Simulation summary

formula & symmetry & functional & remark & total energy with respect to the P-62m structure [meV atom⁻¹] \\
\hline
Ti2Si & I4/mcm & PET-OMat-S (machine-learned potential) & - & -26.43 \\
CaCuAl & P-6m2, no. 187 & AM05 & doubtful: it includes the strain energy of another functional's geometry & 81.60 \\